Task: estimate the HSE06 result for C on O's site in α-Al2O3 [R-3c] (charge -1, spin 1/2, about C2 symmetry, nucleus: Al with 1 C at 1.88 Å and 5 O at 1.88 to 2.06 Å, 1.88 Å from the atom with the most spin, mean of 2 alike) (remark: the isotropic part lacks core polarization).
Answer: ²⁷Al principal hyperfine constant Aii (smallest in magnitude) -4.78 MHz, intermediate-magnitude principal component of A(²⁷Al) -15.4 MHz and aluminum-27 A-tensor principal value with the largest magnitude -16.0 MHz

Q: What does HSE06 give for a carbon atom occupying a nitrogen lattice site in wurtzite AlN [P6_3mc, No. 186] (charge +2, spin 1/2, about Cs symmetry, nucleus: Al with 4 N at 1.88 to 1.91 Å, 4.96 Å from the atom with the most spin, mean of 2 alike) (remark: this charge is never the stable one; the ground state is unsure; the isotropic part lacks core polarization)?
A: The ²⁷Al principal hyperfine constant Aii (smallest in magnitude) is 5.11 MHz, the intermediate-magnitude principal component of A(²⁷Al) is 5.13 MHz and the aluminum-27 A-tensor principal value with the largest magnitude is 8.74 MHz.